Calculated properties

compound, symmetry, case, method, remark, result
gaseous ZrOI2, -, name: diiodooxozirconium, CCSD(T)//ωB97X-D3(BJ), not checked against measurements, vertical ionization potential 9.84 eV; ionization energy (adiabatic) 9.25 eV; electron affinity (adiabatic) 2.30 eV
a shorted capacitor of wurtzite Al0.67Sc0.33N (0001) on Ti-ended TiN(111) and under Al(111), -, "8 cation planes thick, ordered alloy with zigzag chains of the rarer cation, rock-salt TiN and fcc Al strained to fit the film, abrupt single-domain model, polarized toward the top interface", r2SCAN+rVV10, not checked against measurements; the bottom electrode is strained by up to 5.6%, Ez in the film (+z along the out-of-plane polarization) 2.8 MV/cm
gaseous ReI5, -, name: rhenium pentaiodide, B2GP-PLYP-D3(BJ)//ωB97X-D3(BJ), not checked against measurements; a ground state's spin is unsure, adiabatic ionisation energy to the rearranged cation 8.12 eV
EtCOOH adsorbed on bare Ir(111), -, "coverage 0.98 per nm², intact", r2SCAN+rVV10, -, shortest adsorbate–surface O–Ir distance 2.13 Å; largest change in C-O bond length on adsorption -0.051 Å; largest change in O-H bond length on adsorption 0.034 Å
gaseous ReOCl2⁺, -, "triplet, cation of: dichlorooxorhenium", ωB97X-D3(BJ), a ground state's spin is unsure, harmonic normal-mode frequency no. 1 of 6 counted from the lowest 85 cm-1; harmonic normal-mode frequency no. 2 of 6 counted from the lowest 118 cm-1; harmonic normal-mode frequency no. 3 of 6 counted from the lowest 202 cm-1; harmonic normal-mode frequency no. 4 of 6 counted from the lowest 478 cm-1; harmonic normal-mode frequency no. 5 of 6 counted from the lowest 496 cm-1; harmonic normal-mode frequency no. 6 of 6 counted from the lowest 1147 cm-1
MgO, Fm-3m, "interstitial H, charge +1, atom: Mg with 1 H at 1.93 Å and 6 O at 1.97 to 2.29 Å, 1.9 Å from the defect", r2SCAN ΔSCF, "such values missed their lab check, which had only other elements; the frozen core may make Mg's shifts 10 to 20% too large", Mg 2p XPS chemical shift relative to the defect-free host 0.69 eV; initial-state contribution to the Mg 2p core-level shift relative to the perfect crystal 0.72 eV; final-state relaxation contribution to the Mg 2p BE shift from the perfect-lattice value -0.03 eV
bare AlN(10-10), -, "surface N atom (bonded to 2 Al, and to S of the adsorbate; 0.4 Å above the adsorbate-free surface's top heavy atom) beside reacted SF6 (split into F3S (on N) and 3 × F (on Al)), coverage 1.08 per nm²", r2SCAN+rVV10, other products may be lower, distance from N to its nearest bonded Al neighbour 2.06 Å; largest bond length d(N–Al) 2.17 Å; N–S(ads) bond length 1.44 Å
180°-twisted SnS2 bilayer with AbC AcB stacking, -, "sites lettered from the bottom, anions in capitals, doped by two symmetric gates, carriers at 300 K, atoms held fixed", r2SCAN+rVV10, not checked against measurements, p_1/p_tot (layers numbered from the bottom) at hole doping p_tot = 3×10¹³ cm⁻² 0.51; p_2/p_tot (layers numbered from the bottom) at hole doping p_tot = 3×10¹³ cm⁻² 0.49; p_1/p_tot (layers numbered from the bottom) at hole doping p_tot = 1×10¹³ cm⁻² 0.52; p_2/p_tot (layers numbered from the bottom) at hole doping p_tot = 1×10¹³ cm⁻² 0.48; p_1/p_tot (layers numbered from the bottom) at hole doping p_tot = 0.3×10¹³ cm⁻² 0.53; p_2/p_tot (layers numbered from the bottom) at hole doping p_tot = 0.3×10¹³ cm⁻² 0.47